Simulation summary

| formula | symmetry | case | theory | energy of a vacancy of Mn with the RPA's correction [eV] |
|---|---|---|---|---|
| Mn-Rh-Al compound MnRhAl2 | #139 | neutral Mn vacancy defect (VMn) | r2SCAN with the RPA's correction | -0.10 |